clean (100) surface of TiN, reaction SiMe3(NMe2) → SiMe3* + NMe2* (SiMe3(NMe2) = (dimethylamino)trimethylsilane), simulation cell cross-section 1.16 nm² by r2SCAN+rVV10 => Bader charge of the reacting Ti atom at the transition state 1.91 e, Bader charge of the reacting Si atom at the transition state 2.89 e